crystal & case & method & remark & Arrhenius activation energy for reaction from the adsorbed state (250 °C) [eV] & log10 of the rate constant from the adsorbed state in s⁻¹ at 250 °C & log10 of the rate constant of the reverse reaction in s⁻¹ at 250 °C & log10 of the one-way (forward) rate per site in s⁻¹ at 250 °C, with no reverse reaction \\
\hline
H-terminated Ge(100)-(2×1), one H per surface dimer atom & reaction PH2(tBu) → PH(tBu)* + H* (PH2(tBu) = (tert-butyl)phosphine), at a gas pressure of 10 Pa, in a 1.28 nm² simulation cell & transition-state theory on ωB97M-V//r²SCAN+rVV10 & r2SCAN+rVV10 missed its lab check on sticking probabilities & 1.37 & -1.3 & -0.5 & -9.9 \\